Sr-Ag-Bi compound Sr2AgBi [Fm-3m], (110) facet, 11.2 Å film by HSE06 → calculated band gap Eg 0.24 eV
Mg-Pt-Pd compound Mg3PtPd, (001) film, about 9 Å thick ({110} on the underlying tetragonal axes), with Ag for the outermost Mg by PBEsol → calculated band gap Eg 0.00 eV
Ta8Rh [I4/mmm] by HSEsol → calculated band gap Eg 0.00 eV
Au-Cu compound AuCu2 [I41/amd], (001) facet, 23.0 Å film by r2SCAN+rVV10+SOC → calculated band gap Eg 0.00 eV
Nb-Co-Al compound NbCo2Al3 [P4/mmm], (110) facet, 8.0 Å film by HSE06 → calculated band gap Eg 0.00 eV
InAsP2Se6 [P21] by LDA → calculated band gap Eg 1.10 eV
HfTeH2 [R3m], (11-20) facet, 10.6 Å film by PBEsol → calculated band gap Eg 0.86 eV
barium niobium oxide (Ba2Nb2O7) [C2/m] by HSE06 → calculated band gap Eg 5.85 eV
magnesium silver germanide (Mg4Ag3Ge) [R-3m] by HSE12s → calculated band gap Eg 0.00 eV
Mg-Rh-Ga compound Mg5Rh4Ga2 [P-1], (001) facet, 14.9 Å film by v2-sregTM → calculated band gap Eg 0.00 eV
ScZrTi2P2 [I4mm], (100) surface, 7.3 Å film by PBEsol → calculated band gap Eg 0.00 eV
AlInN2 [Cmmm] by PBEsol → calculated band gap Eg 1.41 eV; vs experiment: Al0.5In0.5N (alloy, wurtzite, P63mc): optical gap 2.56 eV (film, sputtered on sapphire, degenerate n-type 10^20-10^21 cm-3, Burstein-Moss shifted)
Hf-Ti-Pd-Al compound HfTiPd4Al2 [P-6m2], (11-20) facet, 8.4 Å film by HISS → calculated band gap Eg 0.00 eV
Ta-Ti-Co-Ru compound TaTiCo3Ru3 [Pm] by r2SCAN+rVV10 → calculated band gap Eg 0.00 eV
Nb3V3IrAu [R3] by HSE06 → calculated band gap Eg 0.00 eV
titanium ruthenium silicide (TiRuSi) [P-62m] by HSE06 → calculated band gap Eg 0.00 eV
MnPbTeO6 [P312], (11-20) facet, 10.2 Å film by PBEsol (remark: not the ground state) → calculated band gap Eg 0.34 eV
K2NiCl4 [I4/mmm], (100) surface, 11.8 Å film by r2SCAN+rVV10 → calculated band gap Eg 1.10 eV
V-W-Cr compound V5W2Cr [I4/mmm], (100) facet, 10.6 Å film by HSE06 → calculated band gap Eg 0.00 eV
K3Ba6BiSb2O3 [C2/m] by HSE06 → calculated band gap Eg 0.79 eV
Y3In3SeS5 [Cm] by HSE06 → calculated band gap Eg 1.30 eV
rhodium cobalt antimonide (Rh2CoSb) [I4/mmm], (100) facet, 3.9 Å film by r2SCAN → calculated band gap Eg 0.00 eV
HfVSe3Te [Cm] by HISS → calculated band gap Eg 0.00 eV
gold copper gallium oxide (AuCuGa2O4) [P-6m2], (11-20) facet, 4.5 Å film by HISS+SOC → calculated band gap Eg 1.94 eV